## chalcopyrite CuGaTe₂ (I4̄2d, #122), temperature: 300
r²SCAN results
phonon thermal conductivity κ_ph in the direction where it is highest, from the Boltzmann equation with r2SCAN at 300 K: 11.88 W/m·K
isotopically pure average lattice thermal conductivity at 300 K (r2SCAN, BTE): 12.11 W/m·K
fractional four-phonon contribution to the inverse lifetime of heat-carrying phonons at 300 K from Boltzmann transport theory at the r2SCAN level: 14.9 %
Λ_50 at 300 K (phonon BTE, r2SCAN): 175.9 nm
phononic thermal conductivity κ_ph parallel to the crystallographic a axis at 300 K from the BTE at the r2SCAN level: 11.86 W/m·K
component of the lattice thermal conductivity tensor along b at 300 K (DFT-r2SCAN, BTE): 11.86 W/m·K
measured: thermal conductivity 0.064 W/(cm K) (chalcopyrite)

## CuAu-ordered GaAlAs2 (P-4m2), temperature: 300, grain: 20
r²SCAN results
phonon thermal conductivity κ_ph in the direction where it is highest, from the Boltzmann equation with r2SCAN at 300 K: 45.13 W/m·K
isotopically pure average lattice thermal conductivity at 300 K (r2SCAN, BTE): 43.82 W/m·K
fractional four-phonon contribution to the inverse lifetime of heat-carrying phonons at 300 K from Boltzmann transport theory at the r2SCAN level: 10.1 %
Λ_50 at 300 K (phonon BTE, r2SCAN): 241.5 nm
phononic thermal conductivity κ_ph parallel to the crystallographic a axis at 300 K from the BTE at the r2SCAN level: 45.13 W/m·K
component of the lattice thermal conductivity tensor along b at 300 K (DFT-r2SCAN, BTE): 45.13 W/m·K
measured: Al0.5Ga0.5As (alloy, F-43m): thermal conductivity 11 W/(m K) (alloy)

## NaLaScSbO₆ (P2₁, #4), temperature: 300
r²SCAN results
phonon thermal conductivity κ_ph in the direction where it is highest, from the Boltzmann equation with r2SCAN at 300 K: 3.54 W/m·K
isotopically pure average lattice thermal conductivity at 300 K (r2SCAN, BTE): 3.08 W/m·K
fractional four-phonon contribution to the inverse lifetime of heat-carrying phonons at 300 K from Boltzmann transport theory at the r2SCAN level: 11.0 %
Λ_50 at 300 K (phonon BTE, r2SCAN): 33.5 nm
phononic thermal conductivity κ_ph parallel to the crystallographic a axis at 300 K from the BTE at the r2SCAN level: 3.31 W/m·K
component of the lattice thermal conductivity tensor along b at 300 K (DFT-r2SCAN, BTE): 3.54 W/m·K

## CuNbO₃ (C2/m, #12)
r²SCAN results
phonon thermal conductivity κ_ph in the direction where it is highest, from the Boltzmann equation with r2SCAN at 300 K: 2.62 W/m·K

## Ca₂ZrO₄ (Pbam, #55)
r²SCAN results
phonon thermal conductivity κ_ph in the direction where it is highest, from the Boltzmann equation with r2SCAN at 300 K: 13.32 W/m·K

## SrBi2O6 (P-31m)
r²SCAN+rVV10 results
phonon thermal conductivity κ_ph in the direction where it is highest, from the Boltzmann equation with r2SCAN at 300 K: 7.62 W/m·K

## 4H-SiC
r²SCAN results
phonon thermal conductivity κ_ph in the direction where it is highest, from the Boltzmann equation with r2SCAN at 300 K: 429.39 W/m·K

## La₂SnSe (R3̄m, #166), temperature: 300
r²SCAN results
remark: without scattering by electrons; metallic, and in good metals electrons carry most of the heat; the lattice part leaves out scattering by electrons, so may be too high
phonon thermal conductivity κ_ph in the direction where it is highest, from the Boltzmann equation with r2SCAN at 300 K: 7.55 W/m·K
isotopically pure average lattice thermal conductivity at 300 K (r2SCAN, BTE): 7.58 W/m·K
phononic thermal conductivity κ_ph parallel to the crystallographic a axis at 300 K from the BTE at the r2SCAN level: 7.55 W/m·K
component of the lattice thermal conductivity tensor along b at 300 K (DFT-r2SCAN, BTE): 7.55 W/m·K
lattice thermal conductivity along [001] at 300 K obtained by solving the BTE with r2SCAN force constants: 7.26 W/m·K

## chalcopyrite CdSnAs2 (I-42d), temperature: 300
r²SCAN results
remark: without scattering by electrons
phonon thermal conductivity κ_ph in the direction where it is highest, from the Boltzmann equation with r2SCAN at 300 K: 8.62 W/m·K
isotopically pure average lattice thermal conductivity at 300 K (r2SCAN, BTE): 8.70 W/m·K
phononic thermal conductivity κ_ph parallel to the crystallographic a axis at 300 K from the BTE at the r2SCAN level: 8.62 W/m·K
component of the lattice thermal conductivity tensor along b at 300 K (DFT-r2SCAN, BTE): 8.62 W/m·K
lattice thermal conductivity along [001] at 300 K obtained by solving the BTE with r2SCAN force constants: 8.55 W/m·K
measured: thermal conductivity 4 W/(m K) (298 K)

## chalcopyrite CdSnP2 (I-42d), temperature: 300
r²SCAN results
phonon thermal conductivity κ_ph in the direction where it is highest, from the Boltzmann equation with r2SCAN at 300 K: 17.56 W/m·K
isotopically pure average lattice thermal conductivity at 300 K (r2SCAN, BTE): 17.86 W/m·K
fractional four-phonon contribution to the inverse lifetime of heat-carrying phonons at 300 K from Boltzmann transport theory at the r2SCAN level: 16.6 %
Λ_50 at 300 K (phonon BTE, r2SCAN): 330.6 nm
phononic thermal conductivity κ_ph parallel to the crystallographic a axis at 300 K from the BTE at the r2SCAN level: 16.88 W/m·K
component of the lattice thermal conductivity tensor along b at 300 K (DFT-r2SCAN, BTE): 16.88 W/m·K
measured: thermal conductivity 14 W/(m K) (chalcopyrite, 300 K)

## Ba₂RuO₅ (I4mm, #107)
r²SCAN results
phonon thermal conductivity κ_ph in the direction where it is highest, from the Boltzmann equation with r2SCAN at 300 K: 2.17 W/m·K

## Bi3ScS6 (R-3)
r²SCAN results
phonon thermal conductivity κ_ph in the direction where it is highest, from the Boltzmann equation with r2SCAN at 300 K: 1.20 W/m·K

## MgCN2 (R-3m)
r²SCAN results
phonon thermal conductivity κ_ph in the direction where it is highest, from the Boltzmann equation with r2SCAN at 300 K: 26.77 W/m·K

## KYTe₂ (R3̄m, #166)
r²SCAN+rVV10 results
phonon thermal conductivity κ_ph in the direction where it is highest, from the Boltzmann equation with r2SCAN at 300 K: 4.20 W/m·K
κ_L enhancement of the isotopically pure crystal over natural abundance at 300 K in r2SCAN with van der Waals interactions: 2.0 %

## TlCuTiS₃ (P2₁/m, #11)
r²SCAN+rVV10 results
phonon thermal conductivity κ_ph in the direction where it is highest, from the Boltzmann equation with r2SCAN at 300 K: 2.36 W/m·K

## PtS (P4₂/m, #84)
r²SCAN results
phonon thermal conductivity κ_ph in the direction where it is highest, from the Boltzmann equation with r2SCAN at 300 K: 33.16 W/m·K

## La₃ScO₆ (Ia3̄, #206), temperature: 300
r²SCAN results
phonon thermal conductivity κ_ph in the direction where it is highest, from the Boltzmann equation with r2SCAN at 300 K: 2.63 W/m·K
isotopically pure average lattice thermal conductivity at 300 K (r2SCAN, BTE): 2.63 W/m·K
fractional four-phonon contribution to the inverse lifetime of heat-carrying phonons at 300 K from Boltzmann transport theory at the r2SCAN level: 3.7 %
Λ_50 at 300 K (phonon BTE, r2SCAN): 29.5 nm
phononic thermal conductivity κ_ph parallel to the crystallographic a axis at 300 K from the BTE at the r2SCAN level: 2.63 W/m·K
component of the lattice thermal conductivity tensor along b at 300 K (DFT-r2SCAN, BTE): 2.63 W/m·K

## Ba3Hf2O7 (I4/mmm)
r²SCAN+rVV10 results
phonon thermal conductivity κ_ph in the direction where it is highest, from the Boltzmann equation with r2SCAN at 300 K: 5.21 W/m·K

## BiScS₃ (Pnma, #62), temperature: 300
r²SCAN+rVV10 results
phonon thermal conductivity κ_ph in the direction where it is highest, from the Boltzmann equation with r2SCAN at 300 K: 5.57 W/m·K
isotopically pure average lattice thermal conductivity at 300 K (r2SCAN, BTE): 2.86 W/m·K
fractional four-phonon contribution to the inverse lifetime of heat-carrying phonons at 300 K from Boltzmann transport theory at the r2SCAN level: 9.9 %
Λ_50 at 300 K (phonon BTE, r2SCAN): 19.7 nm
phononic thermal conductivity κ_ph parallel to the crystallographic a axis at 300 K from the BTE at the r2SCAN level: 1.67 W/m·K
component of the lattice thermal conductivity tensor along b at 300 K (DFT-r2SCAN, BTE): 5.57 W/m·K

## chalcopyrite LiAlTe₂
r²SCAN results
phonon thermal conductivity κ_ph in the direction where it is highest, from the Boltzmann equation with r2SCAN at 300 K: 8.56 W/m·K
lattice thermal conductivity enhancement on isotopic purification at 300 K (r2SCAN): 4.31 %

## CdAl₄Sb₄S (R3m, #160)
r²SCAN+rVV10 results
phonon thermal conductivity κ_ph in the direction where it is highest, from the Boltzmann equation with r2SCAN at 300 K: 15.17 W/m·K

## Mo₃N₂ (C2/m, #12), temperature: 300
r²SCAN results
remark: without scattering by electrons; metallic, and in good metals electrons carry most of the heat; the lattice part leaves out scattering by electrons, so may be too high
phonon thermal conductivity κ_ph in the direction where it is highest, from the Boltzmann equation with r2SCAN at 300 K: 19.57 W/m·K
isotopically pure average lattice thermal conductivity at 300 K (r2SCAN, BTE): 20.43 W/m·K
phononic thermal conductivity κ_ph parallel to the crystallographic a axis at 300 K from the BTE at the r2SCAN level: 19.56 W/m·K
component of the lattice thermal conductivity tensor along b at 300 K (DFT-r2SCAN, BTE): 17.48 W/m·K
lattice thermal conductivity along [001] at 300 K obtained by solving the BTE with r2SCAN force constants: 18.67 W/m·K

## ordered Ga₀.₂₅Al₀.₇₅N (Pm, #6)
r²SCAN results
phonon thermal conductivity κ_ph in the direction where it is highest, from the Boltzmann equation with r2SCAN at 300 K: 174.71 W/m·K

## Cu₂SiSe₃ (Cc, #9)
r²SCAN results
phonon thermal conductivity κ_ph in the direction where it is highest, from the Boltzmann equation with r2SCAN at 300 K: 3.84 W/m·K